rev-vdW-DF2 run on Sb6S4Te5 (space group C2/m) (remark: doubtful: it includes the strain energy of another functional's geometry) finished: ΔHf = -0.17 eV per atom
r²SCAN-L run on Ti2Nb3N5 (space group C2/m), (001) surface, 19.4 Å film finished: DOS within ~0.2 eV of EF = 0.397 states/eV per atom
DFT-PBEsol run on (11-20)-oriented Al2PtSr surface (space group R-3m), 10.8 Å film finished: mean NN distance = 2.681 angstrom, extent of the slab's atomic coordinates along the surface normal = 9.109 angstrom, minimum interatomic distance = 2.425 angstrom
DFT-PBEsol run on Sc3TiNi3Pd (space group C2/c) finished: atomic volume = 15.3 A^3/atom